Simulation summary

formula	space group	case	theory	result
Li2BaSrP2	C2/m, #12	-	r²SCAN	volume per atom 24.0 Å3/atom
Nb4C5	I4/m, #87	-	mBEEF	mean density of states in a window of roughly ±0.4 eV centred on E_F 0.376 states/eV per atom
(110) InNiSb surface	F-43m, #216	6.6 Å slab	SG4	work function φ 4.41 eV
Ag2AlAsS4	P1	Sn substituting for As, 1 in 4	GGA-PBEsol	unit cell dimension a 5.152 Å; unit-cell parameter b 5.926 Å; length of lattice vector c 6.507 Å; average distance from the dopant site to its 4 nearest neighbors 2.574 Å; relative change in volume per atom 2.084 %